{"formula": "monoclinic MnZnF4", "sg": "P21/c, monoclinic", "case": "(010) slab, 4.8 Å film", "xc": "DFT (PBEsol)", "remark": "not the ground state", "γ_surf [J/m²]": 0.5}
{"formula": "monoclinic Ni8Cu2Au", "sg": "C2/m, monoclinic", "xc": "optPBE-vdW", "magnetic moment per atom [μB per atom]": 0.4}
{"formula": "AmSb", "sg": "#166", "case": "zirconium at the americium position, 1-in-14 replacement", "xc": "rVV10", "remark": "doubtful: it includes the strain energy of another functional's geometry", "substitution energy E_sub [eV]": 0.2}
{"formula": "monoclinic PdSnSe3", "sg": "C2/m, monoclinic", "case": "neutral vacancy on the Sn sublattice (VSn), 30-atom cell", "xc": "TASK", "remark": "doubtful", "calculated largest gap near EF [eV]": 0.649, "calculated ε(lowest unoccupied) − ε(highest occupied) [eV]": 0.160}
{"formula": "tetragonal ScHf4Zn5", "sg": "P4/mmm, tetragonal", "case": "(110) slab, 4.6 Å film", "xc": "DFT (PBEsol)", "mean density of states in a window of roughly ±0.2 eV centred on EF [states/eV per atom]": 1.187}
{"formula": "orthorhombic TiCoAs", "sg": "Pnma, orthorhombic", "xc": "SevenNet-l3i5 (machine-learned potential)", "remark": "without LO-TO splitting", "highest phonon wavenumber at q = 0 (without LO–TO splitting) [cm⁻¹]": 271}
{"formula": "tetragonal Hf4O5", "sg": "I4/m, tetragonal", "xc": "mBEEF", "mean density of states in a window of roughly ±0.4 eV centred on EF [states/eV per atom]": 0.306}
{"formula": "trigonal Sr2AuIn6", "sg": "P-3, trigonal", "case": "neutral vacancy on the In sublattice (VIn), 27-atom cell, from the pure elements", "xc": "r2SCAN meta-GGA", "energy of formation [eV]": 0.8}